We ran LAK with a full core hole on r2SCAN geometries on an O atom (neighbours In at 2.12 Å (which has 4 O), Ga at 2.12 Å (6 O), In at 2.13 Å (6 O), In at 2.42 Å (6 O); 2.21 Å from the defect) at an O vacancy (charge +2; the missing O was bonded to 3 In and 1 Ga; nearest metals In at 2.1 Å, Ga at 2.3 Å, In at 2.5 Å, In at 3.0 Å and Ga at 3.3 Å) in InGaZnO4 in the amorphous state (remark: such values missed their lab check; a learned potential made the glass; includes a lasting rearrangement of the glass) and found that its O K-edge XAS onset shift vs. the same atom in the defect-free structure is -0.27 eV and its O K-edge absorption centroid shift relative to the same atom without the defect is -0.37 eV.